| compound | space group | system | functional | result |
|---|---|---|---|---|
| ordered Cd0.4Zn0.6S0.2Se0.8 | Cm | - | GGA-PBEsol | transverse speed of sound in a polycrystal 2.074 km/s; elastic Debye temperature 240.8 K |
| Pb5MgSSe5 | P2/m | +1.5% biaxial strain in the (001) plane | LDA | calculated band gap 0.00 eV |